First-principles data

| compound | space group | theory | remark | longitudinal wave speed cL in a polycrystal [km s⁻¹] | isotropic aggregate VS [km s⁻¹] | elastic Debye temperature θD [K] |
|---|---|---|---|---|---|---|
| MnIrCoPb | #44 | PBEsol | - | 4.192 | 1.844 | 251.5 |
| CaLaAuZn | #216 | PET-OMAD-S (machine-learned potential) | - | 3.483 | 1.855 | 212.7 |
| A15 V3Pt | #223 | MACE-MPA-0 (machine-learned potential) | - | 5.485 | 2.879 | 398.9 |
| HfZrCoSi2 | #119 | PBEsol | doubtful: it relaxed to a cell whose proportions differ from the given one's by over 8% | 5.045 | 2.210 | 293.6 |
| rock salt YSb | - | r2SCAN | - | 4.488 | 2.631 | 279.8 |
| Sr2MnReSi2 | P-4m2 | r2SCAN | - | 3.343 | 2.132 | 238.0 |
| AlIn5Sb6 | #157 | r2SCAN | - | 3.794 | 2.105 | 215.1 |
| HfTiMoCo | #216 | MACE-MPA-0 (machine-learned potential) | - | 4.976 | 2.618 | 348.4 |